Mg3CdSSeTe2 [Pmm2, no. 25] by DFT (PBEsol) => bulk modulus B_0 44 GPa
Ti2Ni2GeSi [Pmn2_1, no. 31] by DFT (PBE) => volume per atom 13.6 Å³/atom
(11-20) aluminium monoxycarbide surface [P-6m2, no. 187], 5.2 Å thick by MACE-MPA-0 (machine-learned potential) => specific surface energy 1.31 J/m2
Sr2MnO4 [I4/mmm], neutral O vacancy (next to 1 Mn), 28-atom cell by DFT (r2SCAN) (remark: doubtful: the moment doesn't fit the electron count, so bands are partly filled on this k-mesh) => net μ_spin per cell 0.666 μB, highest spin moment of any atom 3.522 μB